DFT results

Crystal  System  Method  Remark  Molecular ΔE_ads (negative for binding) [eV]
hydroxylated monoclinic HfO2(-111), with 2.3 terminal OH and 2.3 bridging OH per nm²  butanethiol adsorbed, 1.31 nm² cell  rev-vdW-DF2//r²SCAN+rVV10  not checked against measurements  -1.06